First-principles data

We ran r²SCAN on Na2HfSi2O7 [P-1] and found that its average electron effective mass is 0.51 m_e.
We ran r²SCAN on MgMnSe2 [#166] and found that its average electron effective mass is 0.36 m_e.
When ThPoO [P4/nmm] is calculated with r2SCAN+rVV10, the average electron effective mass is 0.49 m_e.
We ran r2SCAN+rVV10 on Rb5PTe [#123] and found that its average electron effective mass is 0.23 m_e.
We ran r2SCAN+rVV10 on AsPS4 [P-1] and found that its average electron effective mass is 3.50 m_e.
When KThO(AsO4) [#15] is calculated with r²SCAN, the average electron effective mass is 0.55 m_e.
We ran r2SCAN+rVV10 on Na2BaSnS4 [I-42m] and found that its average electron effective mass is 0.45 m_e.
We ran r²SCAN on double perovskite strontium yttrium tantalate and found that its average electron effective mass is 0.91 m_e.